GaSb11 (Cm) / DFT-LDA / formation energy per atom 0.03 eV per atom
PtLi3Sn4 (P2/m) / DFT-LDA / formation energy per atom -0.28 eV per atom
Ge5HfN8 (I-4) / DFT (r2SCAN) (remark: doubtful: it includes the strain energy of another functional's geometry) / formation energy per atom -0.33 eV per atom
ZnHgSTe (P3m1) / DFT (PBE) / formation energy per atom -0.33 eV per atom
wurtzite SiGe / SevenNet-l3i5 (machine-learned potential) / formation energy per atom 0.04 eV per atom
Al4N3Sb (P3m1) / PBE+D3(BJ) (remark: doubtful: the cell may not be fully relaxed) / formation energy per atom -0.64 eV per atom
SnOS (P213) / DFT (PBE) / formation energy per atom -0.76 eV per atom
GePb2C2 (R3m) / DFT (PBE) (remark: doubtful: it includes the strain energy of another functional's geometry) / formation energy per atom 0.98 eV per atom
AgNbS3 (R3c) / MACE-MPA-0+D3(BJ) (machine-learned potential) / formation energy per atom -0.56 eV per atom
AuSb2GaTe5 (P-3m1), P-3m1 ordering, 33% unlike pairs / DFT-LDA (remark: doubtful: it includes the strain energy of another functional's geometry) / formation energy per atom -0.06 eV per atom
Al3PAs2 (P3m1) / AM05 (remark: doubtful: it includes the strain energy of another functional's geometry) / formation energy per atom -0.45 eV per atom
PbSi5Ge6 (P3m1) / DFT (PBEsol) / formation energy per atom 0.12 eV per atom
LuScTa2O8 (C2) / r2SCAN+rVV10 (remark: doubtful: it includes the strain energy of another functional's geometry) / formation energy per atom -3.52 eV per atom
PbGe2SiO8 (Pmmm) / SevenNet-l3i5 (machine-learned potential) / formation energy per atom -1.44 eV per atom
TaReS2Te2 (P-6m2) / MS2 (remark: doubtful: it includes the strain energy of another functional's geometry) / formation energy per atom -0.49 eV per atom
antifluorite Na2S (Fm-3m) / DFT (PBEsol) (remark: doubtful: it includes the strain energy of another functional's geometry) / formation energy per atom -1.07 eV per atom; vs experimental value: formation enthalpy -372 kJ/mol (cubic, 298 K)